Calculated properties

Formula, Symmetry, Case, Theory, Surface energy per unit area [J/m2]
Ir5Rh4, I4/mmm, "(001) surface, 5.7 Å film", r2SCAN, 2.9
MgSn4Te5 (11-20) surface, R-3m, 4.4-Å-thick slab, r2SCAN, 0.1